Calculated properties

| formula | case | method | remark | result |
|---|---|---|---|---|
| ligand-exchange intermediate for Ti(CH3)3Br(g) + Al(CH3)3(g) → Ti(CH3)4(g) + Al(CH3)2Br(g) | off-pathway species, S = 0, with both reactant-side and product-side bonds | PW6B95-D3(BJ)//ωB97X-D3(BJ) | not checked against measurements | ΔH(298 K) relative to separated reactants -38.3 kJ mol⁻¹ |
| SiH3N(CH3)2(a) → SiH2N(CH3)2(a) + H(a) on Si-terminated t-WSi2(112) predosed to a coverage of 14.5 F atoms/nm² | 1.24 nm² surface supercell | harmonic transition-state theory on RPBE//rev-vdW-DF2 | the surface itself rearranges; the layer rearranges into a higher form than its reference, and a lower one may exist; the layer has a lower arrangement that the search missed; may include a further rebuilding of the surface; may be too fast, as any rise to the separated fragments isn't counted; the reactant is unbound in this method, so this means little | log10 of the rate constant of the forward reaction in s⁻¹ at 200 °C 0.8; log10 of the rate constant of the forward reaction in s⁻¹ at 300 °C 2.9; log10 of the rate constant of the forward reaction in s⁻¹ at 400 °C 4.4 |
| gaseous Ni(CO)2(thf) | name: dicarbonyl(tetrahydrofuran)nickel | binary-encounter-Bethe (BEB) theory on G0W0 levels//ωB97X-D3(BJ) | not checked against measurements | total ionization cross section at an incident electron energy of 8 eV 0.249 Å²; total ionization cross section at an incident electron energy of 10 eV 0.937 Å²; total ionization cross section at an incident electron energy of 12 eV 1.64 Å²; total ionization cross section at an incident electron energy of 15 eV 3.13 Å²; total ionization cross section at an incident electron energy of 20 eV 7.43 Å²; total ionization cross section at an incident electron energy of 30 eV 14.5 Å² |
| dysprosium- and tantalum-doped TiO2 anatase (1 Dy and 1 Ta in place of titanium in 16 formula units) | space group P1, fully optimized lattice, most stable atomic arrangement found, axes referred to ideal anatase with a ≤ b | PBEsol | the same calculation in r2SCAN+rVV10 missed its lab check; the cell is polar, so this may be a frozen ferroelectric's response | soft-mode frequency along the a axis 237 cm-1; soft-mode frequency (E ∥ b) 228 cm-1; soft TO mode frequency for E ∥ c 305 cm-1; soft-mode fraction of the ionic dielectric tensor component ε_ion,aa 0.41; b-axis soft-mode contribution normalized to the b-axis ionic dielectric constant 0.37; proportion of the ionic dielectric response along c arising from the soft phonon 0.22 |
| amorphous In-Zn mixed oxide with a molar In-to-Zn ratio of 1:5 | Zn atom (bonded to 4 O; 3.25 Å from the defect) at an O vacancy (charge +2; the missing O was bonded to 1 In and 3 Zn; nearest metals Zn at 1.7 Å, Zn at 1.9 Å, Zn at 2.5 Å, In at 2.7 Å and Zn at 3.3 Å) | LAK on r2SCAN geometries | such values missed their lab check; a learned potential made the glass; includes a lasting rearrangement of the glass | ⁶⁷Zn NMR quadrupolar coupling parameter C_Q 14.9 MHz |
| one-electron reductive loss of 3 H2O from aqueous [Cu(NH2OH)3(H2O)3]²⁺ giving [Cu(NH2OH)3]⁺ | ligand, in any protonation state: hydroxylamine | PBE0-D3(BJ)/SMD//B3LYP-D4 with 12 explicit outer waters | the method's mean absolute error on like measurements is 0.19 V; a species may have a lower form | standard reduction potential E° versus the standard hydrogen electrode 0.10 V |
| hydroxylated α-Al2O3(0001), with 15.3 bridging OH per nm² | band of the symmetric Si-C stretch of CH3 bonded to Si (one mode per cell) at the reacting site before the step O-SiMe3* + Al2Me6 → O-Al2Me5* + SiMe4 (earlier: SiMe3(NMe2) binds at O-H and loses NMe2 as HNMe2), 1.4 nm² cell | PBEsol | not checked against measurements; rough, from few k-points | per-cell infrared absorption intensity summed over x and y in the surface plane 45 km/mol |
| N on O's site near the interface of SiO2 on Si(001) | 0.5 Å into the amorphous SiO2 from interface 2, at a site bonded to 2 Si | r2SCAN | one site in one model; one charge is only metastable; includes a wider rearrangement of the stack; the same calculation in HSE06 missed its lab check | E_t − E_v (+1/0), Si -1.32 eV |